{"compound": "B₂FeMn₂", "space_group": "No. 127", "method": "DFT-r2SCAN", "calculated E_gap [eV]": 0.00}
{"compound": "Hg₂O₄Pb", "space_group": "No. 12", "method": "DFT-HSE06", "calculated E_gap [eV]": 0.93}
{"compound": "Br₆CaCs₂Mn", "space_group": "No. 164", "method": "DFT-HSE06", "calculated E_gap [eV]": 4.63}
{"compound": "O₃PtSe", "space_group": "No. 11", "method": "DFT-HSE06", "calculated E_gap [eV]": 3.30}
{"compound": "C₂Li₂", "space_group": "No. 71", "method": "GW (G0W0@r2SCAN)", "calculated E_gap [eV]": 5.98}
{"compound": "Cd₂KO₁₀P₃", "space_group": "No. 11", "method": "DFT-HSE06", "calculated E_gap [eV]": 5.47}
{"compound": "IrNiRh₁₄", "space_group": "No. 38", "method": "DFT-r2SCAN", "calculated E_gap [eV]": 0.00}
{"compound": "Hf4Cu2O", "space_group": "Fd-3m", "method": "DFT-r2SCAN", "calculated E_gap [eV]": 0.00}
{"compound": "ScFe2In", "space_group": "Pmma", "method": "DFT-HSE06", "calculated E_gap [eV]": 0.00}
{"compound": "CsTlIn2Br8", "space_group": "I-4", "method": "DFT-HSE06", "calculated E_gap [eV]": 4.08}
{"compound": "Cu₅MgO₈", "space_group": "No. 216", "method": "DFT-HSE06", "calculated E_gap [eV]": 2.16}
{"compound": "B₂Ga₃Ir₆Sn₂", "space_group": "No. 189", "method": "DFT-r2SCAN", "calculated E_gap [eV]": 0.00}
{"compound": "Bi2AuPuO8", "space_group": "P-1", "method": "r2SCAN+U", "calculated E_gap [eV]": 1.16}
{"compound": "K₂Ni(H₂P₂O₇)₂·2H₂O", "space_group": "No. 2", "method": "DFT-HSE06", "calculated E_gap [eV]": 6.27}
{"compound": "Ag3Cr3TiS8", "space_group": "Cm", "method": "DFT-r2SCAN", "calculated E_gap [eV]": 0.92}
{"compound": "AgCuO2", "space_group": "C2", "method": "r2SCAN+U", "calculated E_gap [eV]": 0.29}